Calculated properties

At the r²SCAN+rVV10 level, Sr₃TiRuO₇ (space group I4mm) ((110) in-plane biaxial strain of -4.5%) shows a computed bandgap of 0.00 eV.

At the r²SCAN level, Fe₄Co (space group R-3m) shows a computed bandgap of 0.00 eV.